Calculated properties

Calculations on the NiPtO₃(011) surface (P2₁/c) with r²SCAN (remark: may be polar) yield a surface energy of 1.61 J/m².
Calculations on the AgGeSbS₃(001) surface (P2₁/c) with r²SCAN yield a surface energy of 0.22 J/m².
Calculations on the NaC₆(0001) surface (R3m) with r²SCAN yield a surface energy of 0.10 J/m².
Calculations on the (001) surface of InSbO3 (Pnma) with r²SCAN yield a surface energy of 0.26 J/m².
With r²SCAN, we obtain for the MoNiB₂(101) surface (Pnma) (ISPIN = 1) a surface energy of 2.93 J/m².
Calculations on the strontium nickelate(201) surface (C2/m) (ISPIN = 1) with r2SCAN+U+rVV10 (remark: may be polar) yield a surface energy of 1.48 J/m².
With r²SCAN, we obtain for the tristrontium diarsenate(011̄8) surface (R3̄m) a surface energy of 0.78 J/m².
With GGA-PBEsol, we obtain for the Li₆Al₂Si(101̄1) surface (P3̄m1) a surface energy of 0.89 J/m².
Calculations on the Ni₄SiB(101̄2) surface (P6̄) (ISPIN = 1) with r²SCAN yield a surface energy of 2.26 J/m².
With r²SCAN, we obtain for the (01-12) surface of K2YO2 (P-3m1) a surface energy of 0.24 J/m².
Calculations on the ScCo₄In(110) surface (F4̄3m) with r²SCAN yield a surface energy of 1.90 J/m².
Calculations on the Cu₈Al₂Si(311̄) surface (C2/m) with r²SCAN yield a surface energy of 1.60 J/m².